Simulation summary

When interstitial oxygen in amorphous InGaZnO4 (at a site where it rests at charge 0 as a peroxide ion, with O bonded to Ga at 2.00 Å, Zn at 2.28 Å, and O bonded to Ga at 1.93 Å, Zn at 2.14 Å, In at 2.43 Å) is calculated with HSE06 (relaxed in HSE06) (remark: a learned potential made the glass; not checked against measurements, and a related check on crystals missed; one site in one model; includes a lasting rearrangement of the glass; a lower form of another sort isn't counted), the (-/2-) defect level below the bottom of the conduction band is 1.53 eV and the (-/2-) defect level above the top of the valence band is 0.90 eV. We ran DFT-r2SCAN on H interstitial in amorphous In-Ga-Zn-O (In:Ga:Zn = 1:1:4) (structure 6, 156 atoms per cell) (remark: a learned potential made the glass; not checked against measurements; the RPA puts such levels lower in energy) and found that its E_CBM − ε(+1/-1) for the lowest-energy site at each q (hydride only at q = -1) is -0.99 eV. We ran DD-PBE0 on interstitial H in non-crystalline Ga-Zn oxide of metal ratio Ga:Zn = 1:5 (mean over samples) (remark: a learned potential made the glass; not checked against measurements; some of its traps are shallow in r2SCAN, and may ionise in a larger cell) and found that its (+1/-1) charge transition level below the conduction band minimum, between the most stable site of each charge state is -0.02 eV. We ran DFT-HSE06 on N_O in amorphous In-Ga-Zn-O (In:Ga:Zn = 2:3:1) (at an O site originally bonded to Ga at 1.86 Å, In at 2.05 Å, Ga at 2.23 Å) (remark: a learned potential made the glass; not checked against measurements, and a related check on crystals missed; a single hole may be bound too weakly; one site in one model; may include the glass's own relaxation) and found that its (+/0) defect level below the bottom of the conduction band is 0.61 eV, its (0/-) defect level below the bottom of the conduction band is 1.13 eV, its (+/0) defect level above the top of the valence band is 2.12 eV and its (0/-) defect level above the top of the valence band is 1.59 eV. When O vacancy in amorphous In–Ga–Zn–O with a cation ratio In:Ga:Zn of 2:1:3 (averaged over sites) is calculated with DD-PBE0 (remark: a learned potential made the glass; not checked against measurements; leaves out sites that trap nothing, so probably too deep for the whole film; some of its traps are shallow in r2SCAN, and may ionise in a larger cell), the (2+/0) defect level below the bottom of the conduction band is 0.07 eV, the E_CBM − ε(+2/0), with any energy-lowering hop made in each charge state is -0.19 eV and the +2/0 transition level below the conduction band, with both charges kept at one site is 0.29 eV. We ran HSE06 (relaxed in HSE06) on F_O in amorphous In-Ga-Zn-O (In:Ga:Zn = 3:2:1) (site: O, original bonds: O–Ga 1.86 Å, O–Ga 1.95 Å, O–In 2.15 Å) (remark: a learned potential made the glass; not checked against measurements; one site in one model; includes a lasting rearrangement of the glass) and found that its (+/-) defect level below the bottom of the conduction band is -0.89 eV. When H interstitial in amorphous In-Ga-Zn-O (In:Ga:Zn = 1:3:6) (structure 3, 154 atoms per cell) is calculated with HSE06 (relaxed in HSE06) (remark: a learned potential made the glass; not checked against measurements; the RPA puts such levels lower in energy), the E_CBM − ε(+1/-1) for the lowest-energy site at each q (hydride only at q = -1) is -0.53 eV and the (+1/-1) charge transition level below the conduction band minimum, between the most stable site of each charge state is -0.53 eV. We ran HSE06 (relaxed in HSE06) on N on O's site in amorphous In-Zn oxide (In:Zn = 5:1) (at an O site originally bonded to In at 2.04 Å, In at 2.11 Å, In at 2.15 Å) (remark: a learned potential made the glass; not checked against measurements, and a related check on crystals missed; the RPA puts such levels lower in energy; one site in one model) and found that its (+/-) defect level below the bottom of the conduction band is 0.60 eV. We ran HISS on a single N-for-O substitution in amorphous-phase Ga2O3 (O site originally coordinated by three Ga atoms at 1.84, 1.84 and 1.91 Å) (remark: a learned potential made the glass; not checked against measurements, and a related check on crystals missed; one site in one model; may include the glass's own relaxation) and found that its (+/-) defect level below the bottom of the conduction band is 2.52 eV and its (+/-) defect level above the top of the valence band is 2.16 eV. We ran HISS on amorphous indium zinc oxide (2:1 In:Zn) with one O replaced by F (O site originally coordinated by four In atoms at 2.07, 2.15, 2.23 and 2.52 Å) (remark: a learned potential made the glass; not checked against measurements; one site in one model; the ion has left its site, so it's more like an interstitial near a neutral vacancy) and found that its (+/-) defect level below the bottom of the conduction band is -0.76 eV. We ran DD-PBE0 on the peroxide state of self-trapped holes (charge +2) in amorphous Ga-Zn oxide with cation ratio Ga:Zn = 1:1 (located within a few Å of an O atom contributing to the VBM, whose bonds to Zn were originally 1.84, 1.85 and 1.94 Å long) (remark: a learned potential made the glass; not checked against measurements, and a related check on crystals missed; one site in one model) and found that its (2+/0) defect level below the bottom of the conduction band is 2.99 eV and its (2+/0) defect level above the top of the valence band is 1.20 eV. When N_O in amorphous In-Ga-Zn-O (In:Ga:Zn = 1:3:2) (O site with d(O–Ga) = 1.85 Å and d(O–In) = 2.09, 2.09 Å in the defect-free cell) is calculated with HISS (remark: a learned potential made the glass; not checked against measurements, and a related check on crystals missed; one site in one model), the (+/-) defect level below the bottom of the conduction band is 1.03 eV and the (+/-) defect level above the top of the valence band is 2.81 eV.